Computed values

Ba3Au8Sn3 (space group C2/m, monoclinic) was studied in r2SCAN meta-GGA, where its density of states within about 0.4 eV of the Fermi level equals 0.396 states/eV per atom.
Within HSE06 hybrid DFT, N(O) (next to 2 V and 1 W) in WVO4 (space group I4_1md, tetragonal) (12.5% N) is found to have a density of states within about 0.4 eV of the Fermi level of 0.221 states/eV per atom.
Within DFT (PBEsol), Hf(La) in LaZnAl2Si (space group I4mm, tetragonal) (1 in 9) is found to have a density of states within about 0.4 eV of the Fermi level of 0.467 states/eV per atom.
Within DFT-LDA, Ru(Co) in Co2FeAl (space group Fm-3m, cubic) (25% Ru) is found to have a density of states within about 0.4 eV of the Fermi level of 0.548 states/eV per atom, a spin polarisation near the Fermi level of 0.13 %, a net spin moment of the cell of 8.907 μB and a largest spin moment on one atom of 2.662 μB.